Task: estimate the DFT (PBE) result for C1 N1 Nb1 Ti1 (P4/mmm).
Answer: heat of formation -1.08 eV atom⁻¹

Task: estimate the PET-MAD-S 1.6 (machine-learned potential) result for Rb2PdF6 (Fm-3m).
Answer: heat of formation -2.36 eV atom⁻¹

Task: estimate the PET-MAD-S 1.6+D3(BJ) (machine-learned potential) result for B2 N1 P1 (P$\bar{4}$m2).
Answer: heat of formation -0.49 eV atom⁻¹

Q: What does DFT (PBEsol) give for Ag2 Cu1 Sn1 (Fm$\bar{3}$m)?
A: The heat of formation is 0.09 eV atom⁻¹.

Task: estimate the PET-OMAD-S (machine-learned potential) result for Ga2 Ir1 Li1 (Fm$\bar{3}$m).
Answer: heat of formation -0.50 eV atom⁻¹

Task: estimate the MS2 result for CaZn3O4 (P-43m) (remark: doubtful: it includes the strain energy of another functional's geometry).
Answer: heat of formation -1.68 eV atom⁻¹

Q: What does DFT (PBEsol) give for Ca1 Mg2 (P6/mmm)?
A: The heat of formation is -0.05 eV atom⁻¹.
When Ca1 Mg2 (P63/mmc) is measured, the formation enthalpy is -39.3 kJ/mol.

Q: What does DFT (r2SCAN) give for beta-SrCN$_2$?
A: The heat of formation is -1.04 eV atom⁻¹.
Experiment gives SrCN2 (phase not stated) a formation enthalpy of -72.5 kcal/mol (298 K).

Q: What does r²SCAN+SOC give for Cu2 Ta1 Ti1 (P$\bar{6}$m2)?
A: The heat of formation is 0.23 eV atom⁻¹.

Q: What does PET-OMAD-S (machine-learned potential) give for Ba4 S3 Te1 (Pm$\bar{3}$m)?
A: The heat of formation is -1.95 eV atom⁻¹.

Task: estimate the DFT (PBEsol) result for C2 V1 Zr1 (R$\bar{3}$m).
Answer: heat of formation -0.63 eV atom⁻¹

Task: estimate the BLYP result for Au1 In1 Pd2 Sn1 (P3m1).
Answer: heat of formation -0.33 eV atom⁻¹